First-principles data

| formula | system | theory | remark | result |
|---|---|---|---|---|
| dehydrated amorphous SiO<sub>2</sub> surface exposing strained silicon atoms and bearing 1.4 free OH groups per square nanometer | surface Si atom (bonded to 4 O, and to S of the adsorbate; 1.5 Å below the adsorbate-free surface's top heavy atom) beside intact adsorbed H2S, coverage 0.69 per nm² | r²SCAN ΔSCF on r²SCAN+rVV10 geometries | its lab check passed, but had no case like this; one small patch, and a learned potential made the glass; the surface is metastable, as it has a lower form | Si 2p3/2 core-level binding energy (CLBE, from the surface's pre-adsorption vacuum level, aligned to one measured peak) 109.51 eV; Si 2p3/2 binding energy shift relative to the substrate peak 0.70 eV; initial-state term of ΔE<sub>B</sub>(Si 2p3/2) relative to the substrate line 1.04 eV; final-state (screening) contribution to the Si 2p3/2 binding energy shift from the substrate line -0.34 eV |
| Si(111) slab with every first-layer Si terminated by a single OH | Si atom (in C3H9Si; bonded to 3 C, and to O of the surface) of the adsorbed product of the step O-H* + SiMe3(NMe2) → O-SiMe3* + HNMe2, coverage 0.87 per nm² | PBEsol ΔSCF on r²SCAN+rVV10 geometries | its lab check passed, but had no case like this; an idealized termination; the product may have lower forms | Si 2p3/2 core-level binding energy (CLBE, from the surface's pre-adsorption vacuum level, aligned to one measured peak) 105.26 eV; Si 2p3/2 binding energy shift relative to the substrate peak 1.51 eV |